CaSnTi2O6 (P4/mmm) | PBE | elastic stiffness coefficient c33: 302.6 GPa | elastic stiffness coefficient c44: 88.68 GPa
wurtzite cadmium sulfide (P63mc, No. 186) | PBE+D3 | elastic stiffness coefficient c33: 86.63 GPa | elastic stiffness coefficient c44: 12.30 GPa | polycrystalline Poisson's ratio ν (Hill average): 0.384 | aggregate compressional wave velocity VP: 4.064 km/s | polycrystalline shear wave velocity: 1.761 km/s | Debye characteristic temperature from elastic data: 201.7 K; vs experiment: C33 = 95.2 GPa (greenockite, single crystal), C44 = 15 GPa (hexagonal, class 6mm), Poisson's ratio = 0.38 (hexagonal, polycrystal, 293 K), longitudinal speed of sound = 4500 m/s (hexagonal, point group 6mm, single crystal, extensional mode), transverse speed of sound = 1.8 km/s (300 K), Debye temperature = 219 K (wurtzite, 0 K)